{"formula": "Bi2OTe2", "sg": "P4/nmm", "xc": "r²SCAN+D3(BJ)", "average volume per atom [Å3/atom]": 28}